* Sc6CuAl5 in Cmmm: r2SCAN meta-GGA energy width ΔE of the hyperbolic window 0.00 eV, average interband dielectric loss factor ε″ over the 800–2500 nm band 19
* NbPd2Zn3 in P4/mmm: r2SCAN meta-GGA energy width ΔE of the hyperbolic window 0.00 eV, average interband dielectric loss factor ε″ over the 800–2500 nm band 40
* SrCoNiAs2 in I-4m2: r2SCAN meta-GGA energy width ΔE of the hyperbolic window 0.00 eV, average interband dielectric loss factor ε″ over the 800–2500 nm band 22
* LaYSc2Se4 in P2/m: r2SCAN meta-GGA energy width ΔE of the hyperbolic window 0.00 eV, average interband dielectric loss factor ε″ over the 800–2500 nm band 5.8
* Ca3LaSi8 in P-4m2: r2SCAN meta-GGA energy width ΔE of the hyperbolic window 0.00 eV, average interband dielectric loss factor ε″ over the 800–2500 nm band 34
* GdAg2Zn3 in P6/mmm: r2SCAN meta-GGA energy width ΔE of the hyperbolic window 0.00 eV, average interband dielectric loss factor ε″ over the 800–2500 nm band 39
* La4PTe3 in I4/mmm: r2SCAN+rVV10 energy width ΔE of the hyperbolic window 0.00 eV, average interband dielectric loss factor ε″ over the 800–2500 nm band 5.2
* Mg7Ag2Ga in P3m1: r2SCAN meta-GGA energy width ΔE of the hyperbolic window 0.00 eV, average interband dielectric loss factor ε″ over the 800–2500 nm band 36